Calculated properties

the dissociation of an isolated WSCl molecule into WS and Cl⁻ upon capture of a free electron was studied in PBE0-D3(BJ)//ωB97X-D3(BJ) (remark: not checked against measurements; a ground state's spin is unsure), where its thermochemical threshold energy at 0 K equals 1.41 eV.
the gas-phase dissociative ionization e⁻ + Zr(MeCp)2Me(OMe) → Zr(MeCp)Me(OMe)⁺ + MeCp + 2 e⁻ was studied in PBE0-D3(BJ)//ωB97X-D3(BJ) (remark: not checked against measurements), where its thermochemical threshold energy at 0 K equals 9.50 eV.
Within r²SCAN, a Zn atom (bonded to 4 O; 3.36 Å from the defect) at an O vacancy holding one H (charge +1; as H on metal; the missing O was bonded to 2 In and 1 Zn; nearest metals Zn at 1.8 Å, In at 2.1 Å, In at 2.1 Å, Ga at 3.3 Å and Zn at 3.5 Å) in amorphous InGaZnO4 (cooled at 3 K/ps) (remark: not checked against measurements; a learned potential made the glass; without the cell's charged background, about 0.2 eV higher per unit of positive charge; with the core hole its sign may differ) is found to have an initial-state Zn 1s binding-energy shift (relative to its element's mean in the defect-free film) of 0.65 eV and an initial-state Zn 1s binding-energy shift (relative to the same atom without the defect) of 0.10 eV.
Within ωB97M-V/SMD//B3LYP-D4, the aqueous cleavage of the Si-C bond of SiF-CH2 at a corner of the cage Si4(CH2)6, whose other corners bear H (a cluster model of SiC) by OH⁻ (3 further explicit waters, etchant at 1 mol/L, associative path) (remark: this method missed its lab check; the change with temperature is unreliable) is found to have a Gibbs energy barrier at 80 °C (largest rise from the reactants or any minimum reached first) of 128.0 kJ/mol and a log10 of the Eyring rate per bond in s⁻¹ (80 °C, 1 mol/L of etchant) of -6.1.
a free-standing (-111) film of 2 cation layers cut from monoclinic (P21/c) HfO2 (with 4 × (O replaced by 2 F) on each face per 44 Å² cell) was studied in LDA on r²SCAN+rVV10 geometries (remark: not checked against measurements; it may have no barrier to the lower form; only metastable), where its surface energy (mean of both faces, relative to the crystal and free HF and H2O at 0 K) equals -1.03 J/m2, its energy relative to the bulk monoclinic (P21/c) phase and free HF and H2O at 0 K equals -702.7 meV per cation, its energy change from the bare film (per O replaced by 2 F, taking up HF and giving off H2O, negative if favorable) equals -1.630 eV and its magnitude of the difference between its faces' vacuum levels equals 0.00 eV.
Within r²SCAN, C at the coincidence interface of Ru(0001) with N-terminated wurtzite AlN(000-1) (one solute atom per 0.76 nm², matched at 4:3 surface cells, rotated by 30°, AlN strained by 0.5% and 0.5%) (remark: this method missed its lab check; an idealized interface, with no sites tried inside the AlN) is found to have a Rice-Wang change in the work of separation per solute atom (negative if embrittling) (solute on the Ru fracture surface) of -1.01 eV and a change in the work of separation per area (solute on the Ru fracture surface) of -0.21 J/m².
Within B3LYP-D4/C-PCM with no outer waters, [Y(OH)2(H2O)5]⁺(aq) (capped octahedral, singlet) is found to have a O-H bond length of the most positive H of 0.970 Å, a zero-point energy of 372.1 kJ/mol and a coordination number of Y of 7.
Within r²SCAN + transition-state theory with a kT/h prefactor, an N dangling bond (back-bonded to two Si) near the nitrided SiO2/Si(110) interface (0.3 Å into the amorphous SiO2 from interface 2, total charge 0, reaction: N• + H2 → N-H + H) (remark: one path at one site in one model; the released atom ends up bonded, not free; not checked against measurements) is found to have a log10 of the zero-point-corrected forward rate per second (at 125 °C) of 6.4, a log10 of the zero-point-corrected forward rate per second (at 400 °C) of 9.3, a log10 of the zero-point-corrected reverse rate per second (at 125 °C) of -3.4 and a log10 of the zero-point-corrected reverse rate per second (at 400 °C) of 3.5.
C2H4 adsorbate on Si(111) with a complete Si–H termination layer (coverage 0.87 per nm², reacted: C2H5 (with H from the surface, on Si)) was studied in rev-vdW-DF2//r²SCAN+rVV10 (remark: not checked against measurements; other products may be lower), where its reactive adsorption energy from the gas (negative if exothermic) equals -1.50 eV.
gaseous SbMe2(NCO) (name: (isocyanato)dimethylantimony) was studied in r²SCAN-D4//ωB97X-D3(BJ) (remark: not checked against measurements), where its vertical ionization energy equals 8.75 eV, its adiabatic ionization energy equals 8.41 eV, its adiabatic electron affinity equals 0.56 eV and its anion vertical detachment energy equals 1.99 eV.
Within scalar-relativistic MP2, a neutral Si atom interacting with a neutral Hf atom in vacuum (lowest electronic state found, relative to the separate atoms) (remark: not checked against measurements; lacks spin-orbit coupling, which matters here) is found to have an interaction energy (0.9 Å apart) of 184.1 eV, an interaction energy (1 Å apart) of 117.5 eV, an interaction energy (1.1 Å apart) of 75.11 eV, an interaction energy (1.2 Å apart) of 47.78 eV, an interaction energy (1.3 Å apart) of 30.36 eV and an interaction energy (1.4 Å apart) of 19.11 eV.
A surface Cu atom (bonded to 9 Cu, and to C and Fe of the adsorbate; level with the adsorbate-free surface's top heavy atom; one of 2 alike) beside reacted Fe(CO)5 (split into C4FeO4 (on Cu) and CO (on Cu)) on bare Cu(111) (coverage 1.14 per nm²) was studied in r²SCAN on r²SCAN+rVV10 geometries (remark: other products may be lower), where its Bader charge of Cu (ground state) equals 0.04 e and its Bader charge of Cu (with the core hole, counting its charge) equals 0.54 e.
Within r²SCAN+rVV10//rev-vdW-DF2, loss of one F atom from adsorbed SiCl3F to the surface, forming SiCl3* and F*, on Si-terminated TaSi2(10-12) (remark: not checked against measurements) is found to have a reaction energy (each species adsorbed separately) of -0.35 eV.
a t-Hf0.5Zr0.5O2 (001) slab in vacuum (P42/nmc, 6 cation layers) (indexed on a 3.6 × 3.6 × 5.2 Å cell, Hf and Zr in alternate planes, with 2 HF taken up on each face per 26 Å² cell) was studied in r²SCAN on r²SCAN+rVV10 geometries (remark: not checked against measurements), where its energy of the crystal that it was cut from relative to the bulk monoclinic (P21/c) phase equals 113.7 meV per cation.
Within RPBE on r²SCAN geometries, Mo on Ru's site in amorphous Ru50Ta50 (mean over sites) (remark: not checked against measurements; a learned potential made the glass; only 2 sites gave a value; sites were chosen for an easy hop of the host's atom) is found to have a binding energy to a neighbouring Ru vacancy (positive if they attract) of -0.11 eV and a barrier to hop into a neighbouring Ru vacancy of 0.40 eV.
a neutral V atom interacting with a neutral Nb atom in vacuum (lowest electronic state found, head-on collision, by centre-of-mass energy) was studied in scalar-relativistic PBE0 (remark: not checked against measurements), where its distance of closest approach (at 1000 eV) equals 0.580 Å and its distance of closest approach (at 3000 eV) equals 0.4003 Å.
Within rev-vdW-DF2, CH2CCHC* dissociation to CHCCHC* + H* at the (0001) surface of cobalt (remark: this method missed its lab check) is found to have an activation barrier from the adsorbed reactant of 0.40 eV.
As on Si's site next to interstitial H in 4H-SiC (space group P63mc) (in its lowest form at each charge) was studied in HSE06 (remark: the pair may not be bound; its two charges lie on unlike sites or axes; not checked against measurements), where its transition level above the valence band top at a hydrostatic volume change of -1.5% (+2/0) equals 1.374 eV, its transition level above the valence band top at a hydrostatic volume change of +1.5% (+2/0) equals 1.368 eV, its transition level above the valence band top at -2% biaxial strain in the (001) plane (+2/0) equals 1.304 eV, its transition level above the valence band top at +2% biaxial strain in the (001) plane (+2/0) equals 1.270 eV, its transition level above the valence band top at -1% strain under uniaxial stress along [100] in the most favourable orientation (+2/0) equals 1.312 eV and its transition level above the valence band top at +1% strain under uniaxial stress along [100] in the most favourable orientation (+2/0) equals 1.348 eV.
Tetrakis(tert-butoxo)hafnium adsorbed on a full inhibitor layer of trimethoxy(propyl)silane (bound by Si(nPr)(OMe)3 + H* → SiC5H13O2* + CH4O; 2.8 per nm²) on amorphous SiO2 with 4.1 OH per 100 Å² of surface (1.45 nm² cell) was studied in r²SCAN+rVV10 (remark: not checked against measurements; one patch of a glass that a learned potential made; the slab has a lower form), where its molecular adsorption energy (negative if bound) equals -0.89 eV.
Within PBEsol ΔSCF on HSE06 geometries, a Si atom (bonded to 4 Si at 2.40 to 2.50 Å; 1.9 Å into the Si from the interface) in a stack of Si4O5N2-on-silicon system with (001) substrate orientation (remark: atoms' shifts narrowly missed their lab check; one small model of the interface; the frozen core made Si's shifts 12% too large in test molecules) is found to have a core-level Si 2p binding-energy shift (relative to the mean line inside the Si) of 0.29 eV, an initial-state part of the Si 2p shift (relative to the mean line inside the Si) of 0.30 eV and a final-state (screening) part of the Si 2p shift (relative to the mean line inside the Si) of -0.01 eV.
Within r²SCAN+rVV10//rev-vdW-DF2, MoF6(ads) → MoF5(ads) + F(ads) on Mo(110) at a NH precoverage of 10.7 nm⁻² (1.12 nm² cell) (remark: the same calculation in rev-vdW-DF2 missed its lab check on clean surfaces' barriers; DFT didn't follow the whole path; the clean surface's value is doubtful; it binds differently on the clean surface) is found to have an energy of the transition state less that on the clean surface, both relative to the gas of 0.37 eV.
A niobium substitutional on gallium in wurtzite gallium nitride (space group No. 186) (net spin 1 μB at charge +1 and 2 μB at charge 0) was studied in DD-r²SCAN, where its transition level above valence band (+1/0) equals 3.18 eV and its transition level below conduction band (+1/0) equals 0.51 eV.
Within r²SCAN, a stack of amorphous HfO2 between W(110) electrodes with 6.2 extra O atoms/nm² (interface 2) (remark: one small model of the interface; the same calculation in HSE06 failed its lab check) is found to have an electron barrier from the Fermi level to the oxide's CBM of 1.00 eV.
the gas-phase reaction MoCl5 + Si(NH2)(OSiH3)3 → Mo(NHSi(OSiH3)3)Cl4 + HCl (second reactant: a molecular model of an amino group on oxide; surface modeled: silicon oxynitride) was studied in r²SCAN-D4//ωB97X-D3(BJ) (remark: not checked against measurements), where its reaction enthalpy at 298 K equals -23.9 kJ/mol.
One He atom in amorphous phase of Si4O5N2 (at one cell's lowest site, centred 2.78 Å from the nearest atom of the undisturbed glass, closest contact He to O 2.80 Å) was studied in rev-vdW-DF2 on r²SCAN+rVV10 geometries (remark: not checked against measurements; a learned potential made the glass), where its solution energy (from the free gas, negative if bound) equals -0.03 eV.
Al(CH2CHCH2)Cl2 adsorbed on the Al/Ni-terminated NiAl(110) surface was studied in rev-vdW-DF2, where its zero-point energy change on adsorption equals 0.02 eV, its net Bader charge on the adsorbate equals -0.26 e, its work function change on adsorption (one adsorbate per 0.94 nm²) equals -0.22 eV and its highest harmonic wavenumber of the adsorbate equals 3108 cm-1.
CH2C* dissociation to CHC* + H* at the (111) surface of nickel was studied in r²SCAN+rVV10//rev-vdW-DF2 (remark: the same calculation in rev-vdW-DF2 missed its lab check), where its activation barrier from the adsorbed reactant equals 0.75 eV.
Within RPBE on r²SCAN+rVV10 geometries, Mo adatom on free-standing 1H-WS2 monolayer with a WS_3 vacancy cut from the upper face, one W removed with three of its S neighbours (remark: the same calculation in r2SCAN+rVV10 missed its lab check; the top is a crossing of two electronic states) is found to have an energy relative to the free atom (at the transition state for passing through) of -6.12 eV and an energy relative to an adatom on the pristine sheet (at the transition state for passing through) of -5.81 eV.
A Zn atom (bonded to 4 O; 3.14 Å from the defect) at interstitial H (charge -1; as a hydroxyl; nearest metals Ga at 2.3 Å, Ga at 2.5 Å, Ga at 2.6 Å, Zn at 3.1 Å and Zn at 3.1 Å) in amorphous oxide of Ga and Zn in the atomic ratio 1:2 was studied in LAK on r²SCAN geometries (remark: such values missed their lab check; a learned potential made the glass; metals trap two of the electrons, and in HSE06 such forms are almost never as stable as charge +1), where its quadrupole coupling C_Q of ⁶⁷Zn equals -15.9 MHz.
A carbon substitutional on silicon in beta-silicon nitride (charge -1, spin 1/2, about C1 symmetry, nucleus: N with 2 Si at 1.62 to 1.63 Å, 2.43 Å from the atom with the most spin) was studied in DD-PBE0 on HSE06 geometries (remark: this charge is never the stable one), where its isotropic ¹⁴N hyperfine coupling a equals 21.1 MHz, its axial ¹⁴N hyperfine coupling b (A∥ = a + 2b) equals 1.79 MHz, its quadrupole coupling eQVzz/h of ¹⁴N equals 0.89 MHz and its net spin on the atom (in its Voronoi cell) equals 0.042 electrons.
The reaction Si-H + HBr → Si-Br + H2 of one molecule with one Si-H bond in amorphous SiCN:H with a hydrogen content of 39 at.% (simulation cell Si36N22C28H54) (at one 1.5 Å bond picked as typical, with the attacked Si bonded to 1 H, 1 N and 2 C, and the leaving H to 1 Si, in the product) was studied in r²SCAN+rVV10 (remark: the glass is a bond-switching model), where its Bader charge of the attacked Si equals 2.74 e and its Bader charge of the molecule's Br equals -0.70 e.
Within DLPNO-CCSD(T)/CBS//B3LYP-D4 plus ωB97M-V/SMD solvation, the reaction of HCl with Si(OSiH3)F2–OSiH3 (model compound for SiO2) that cleaves the Si–O linkage in aqueous solution (3 further explicit waters, etchant at 1 mol/L, its parts already together, an alternative to the lowest path found, direct path with no adduct) (remark: this method missed its lab check) is found to have a Gibbs energy barrier at 25 °C (largest rise from the reactants or any minimum reached first) of 95.9 kJ/mol.